Simulation summary

According to PW91, zincblende GaBi (uniaxial strain ∥ [110]: -0.5%) has a density of states within about 0.2 eV of the Fermi energy of 0.092 states/eV per atom. At the AM05 level, monoclinic ScTaO$_4$ (space group P2$_1$/c) shows a calculated E$_g$ of 2.62 eV. At the PBE level, trigonal CrCdSTe (space group P3m1) (uniaxial strain ∥ [1-100]: +1%) shows a net spin moment of 0.87 μ_B/atom. At the PBEsol level, SnGe (space group R3m) (+1.5% biaxial strain in the (0001) plane, other dimensions held) shows a ⟨d$_{NN}$⟩ of 2.651 Å, a shortest center-to-vertex distance in the Sn coordination polyhedron of 2.649 Å and a first-shell Sn bond distance (max.) of 2.777 Å. At the PBE level, In4Al4As7Sb (space group Pm) (-0.5% biaxial strain in the (001) plane) shows an a-axis length of 8.462 Å, a unit-cell parameter b of 4.236 Å, a unit cell dimension c of 12.06 Å, a density of 4.660 g/cc, a ⟨d$_{NN}$⟩ of 2.543 Å and a shortest center-to-vertex distance in the In coordination polyhedron of 2.640 Å. According to PBEsol, tetragonal LiMnPO$_4$ (space group P-42$_1$m) (remark: not the ground state) has a formation energy per atom of -2.11 eV atom⁻¹. At the PBEsol level, tetragonal Ti$_2$Ru$_4$IrAl$_3$ (space group P4mm) shows a mean atomic volume of 13.6 Å^3/atom. According to PBE, orthorhombic TaNbW$_2$O$_8$ (space group Cmmm) (remark: doubtful: it includes the strain energy of another functional's geometry) has a formation energy per atom of -2.22 eV atom⁻¹. According to PBEsol, orthorhombic La$_2$PdCoSi$_4$ (space group Amm2) (8 GPa) has a density of states within about 0.2 eV of the Fermi energy of 0.353 states/eV per atom. According to PBEsol, SnSi5C6 (space group P3m1) has an a-axis length of 3.160 Å, a unit cell dimension c of 15.58 Å, a density of 4.083 g/cc and a ⟨d$_{NN}$⟩ of 1.897 Å. According to PBE+D3(BJ), trigonal NbWS$_2$Se$_2$ (space group P3m1) has a formation energy per atom of -0.88 eV atom⁻¹. At the PBEsol level, monoclinic GeSiN$_2$O (space group Cc) shows a calculated E$_g$ of 3.63 eV.